Simulation summary

| Crystal | Symmetry | Method | Calculated band gap Eg [eV] | expt. |
|---|---|---|---|---|
| Tl2CdGeTe4 | #121 | r²SCAN | 0.71 | - |
| Th2NpSi2 | #127 | r²SCAN | 0.00 | - |
| RbBr | P63/mmc | HSE06 | 5.21 | RbBr (rocksalt, Fm-3m): band gap 7.4 eV |
| LiAlH4 | P3121 | HSE06 | 6.40 | - |
| NaAg3Bi2O6 | #188 | DD-r²SCANH with spin-orbit coupling | 2.15 | - |
| PbSnSeS | P21/m | HSE06 | 0.99 | - |
| RbHgCl3 | #167 | HSE06 | 4.38 | - |
| silicon ditelluride | #137 | HSE06 | 0.70 | - |